DFT results

Crystal  Symmetry  Functional  Remark  Electronic thermal conductivity LσT at room temperature (Wiedemann–Franz) [W/(m K)]  Bulk-to-shear modulus ratio  Longitudinal sound velocity vL [km/s]  Transverse sound velocity [km/s]  Mean sound velocity vm [km/s]  θD [K]  Glass limit of κ_lat [W/(m K)]
cubic Li2RhGa  F-43m  r²SCAN  metallic, and in good metals electrons carry most of the heat  88  2.38  4.88  2.53  2.84  358  1.0